DFT results

Formula & Space group & Case & Method & Remark & Result \\
\hline
TaNiSi & P-62m & neutral Ta vacancy, 27-atom cell, from the pure elements & r²SCAN+rVV10 & - & formation energy E_f 1.52 eV \\
half-Heusler MgCuSb & - & silver-for-magnesium substitution, x_Ag = 25% & DFT-PBEsol & - & N(E) within ~0.4 eV of E_F 0.222 states/eV per atom \\
Pt3AgGa2 & #123 & - & TASK & - & N(E) within ~0.2 eV of E_F 0.315 states/eV per atom \\
Mg2Pb3S3Se2 & #166 & - & DFT-HSE06 & - & a 4.049 Å; length of lattice vector c 50.60 Å; ρ_calc 6.410 g/cc; average distance from each atom to its closest neighbor 2.817 Å; closest atom–atom distance 2.709 Å \\
Ba2ScSnO6 & #225 & - & r²SCAN+SOC & - & N(E) within ~0.4 eV of E_F 0.712 states/eV per atom \\
PdZnF6 & #148 & (11-20) surface plane, 7.5-Å-thick slab & WC & - & VBM depth below vacuum 8.42 eV \\
Ti7Co6 & #166 & (10-11) surface plane, 12.5-Å-thick slab & vdW-DF-C09 & - & work function Φ 3.37 eV \\
Ti4NiPt3Ge4 & P-43m & - & DFT-PBEsol & - & conduction-band effective mass 1.23 m₀ \\
AmI2 (americium diiodide) & #14 & (001) surface plane, 7.6-Å-thick slab & r²SCAN+SOC & - & largest atomic spin magnetic moment 6.726 μ_B; largest absolute orbital contribution to an atom's magnetic moment 0.203 μ_B \\
LiScTi2O6 & #26 & - & DFT-r2SCAN & - & E_f -3.38 eV per atom \\
BaV2CoO8 & #147 & (10-10) surface plane, 13.4-Å-thick slab & SevenNet-l3i5 (machine-learned potential) & - & surface formation energy 0.45 J/m^2 \\
Ta3Al2 & #127 & (100) surface plane, 10.4-Å-thick slab & vdW-DF3-opt2 & doubtful: it includes the strain energy of another functional's geometry & surface formation energy 2.87 J/m^2 \\